Simulation summary

Cs3K3H4F2 (C2); DFT (LDA) (remark: doubtful: it includes the strain energy of another functional's geometry); formation energy: -1.1 eV/atom